Computed values

Within r2SCAN, hexagonal Y-Pt-Au-In compound Y$_{3}$PtAu$_{2}$In$_{3}$ in No. 189 is found to have an electrons per atom (filled shells, In 5s) of 1.2, a band centre from the Fermi level (filled shells, In 5s) of -5.96 eV, an electrons per atom (filled shells, In 5p) of 2.4 and a band centre from the Fermi level (filled shells, In 5p) of -2.67 eV.

Within r2SCAN, monoclinic CaHf(AsO$_{4}$)$_{2}$ in No. 12 is found to have an electrons per atom (filled shells, Hf 5d) of 1.6, a band centre from the valence band top (filled shells, Hf 5d) of -3.88 eV, an electrons per atom (filled shells, As 4s) of 0.5, a band centre from the valence band top (filled shells, As 4s) of -8.52 eV, an electrons per atom (filled shells, As 4p) of 1.2 and a band centre from the valence band top (filled shells, As 4p) of -4.84 eV.

Within r2SCAN, orthorhombic strontium lanthanum gallate in No. 63 is found to have an electrons per atom (filled shells, La 5d) of 1.2, a band centre from the valence band top (filled shells, La 5d) of -1.94 eV, an electrons per atom (filled shells, La 4f) of 0.2, a band centre from the valence band top (filled shells, La 4f) of -1.18 eV, an electrons per atom (filled shells, Ga 4s) of 0.5 and a band centre from the valence band top (filled shells, Ga 4s) of -5.77 eV.

Within r2SCAN, ScAuGa5 in P4/mmm is found to have an electrons per atom (filled shells, Ga 4p) of 2.1 and a band centre from the Fermi level (filled shells, Ga 4p) of -4.18 eV.

rhombohedral copper cadmium phosphide Cu$_{2}$Cd$_{3}$P$_{10}$ in No. 160 was studied in r2SCAN, where its electrons per atom (filled shells, Cu 3d) equals 9.7, its band centre from the valence band top (filled shells, Cu 3d) equals -2.54 eV, its electrons per atom (filled shells, Cd 4d) equals 10, its band centre from the valence band top (filled shells, Cd 4d) equals -8.59 eV, its electrons per atom (filled shells, P 3p) equals 3.7 and its band centre from the valence band top (filled shells, P 3p) equals -4.05 eV.

Within r2SCAN+rVV10, rhombohedral iron scandium bromide FeSc$_{7}$Br$_{12}$ in No. 148 is found to have an electrons per atom (filled shells, Fe 3d) of 7.0, a band centre from the valence band top (filled shells, Fe 3d) of -1.58 eV, an electrons per atom (filled shells, Sc 3d) of 1.8, a band centre from the valence band top (filled shells, Sc 3d) of -2.74 eV, an electrons per atom (filled shells, Br 4p) of 5.4 and a band centre from the valence band top (filled shells, Br 4p) of -4.99 eV.

Within r2SCAN, orthorhombic Ga$_{5}$P$_{3}$Se$_{2}$S in No. 25 is found to have an electrons per atom (filled shells, Ga 4s) of 1.0, a band centre from the valence band top (filled shells, Ga 4s) of -7.35 eV, an electrons per atom (filled shells, Ga 4p) of 1.8, an electrons per atom (filled shells, P 3p) of 3.7, a band centre from the valence band top (filled shells, P 3p) of -3.29 eV and an electrons per atom (filled shells, Se 4p) of 4.4.

Within r2SCAN, orthorhombic lanthanum zinc germanide La$_{3}$Zn$_{3}$Ge$_{2}$ in No. 63 is found to have an electrons per atom (filled shells, Ge 4s) of 1.5, a band centre from the Fermi level (filled shells, Ge 4s) of -8.40 eV, an electrons per atom (filled shells, Ge 4p) of 3.4 and a band centre from the Fermi level (filled shells, Ge 4p) of -2.14 eV.